r2SCAN+rVV10 run on α-cristobalite SiO2(101) with a single-silanol density of 4.9 nm⁻², reaction O-SiI3* + NH3 → O-SiI2(NH2)* + HI (co-reactant's ligand exchange; following O-H* + SiI4 → O-SiI3* + HI; the grafted Si is bonded to one O of the surface), lateral cell size 1.63 nm² finished: ZPE(TS) − ZPE(adsorbed reactants) = -0.08 eV, zero-point vibrational energy (ZPVE) correction to the transition state energy with respect to the isolated reactants = 0.07 eV, zero-point energy correction to the adsorption energy before reaction = 0.15 eV, ΔZPVE from isolated reactants to isolated products = -0.06 eV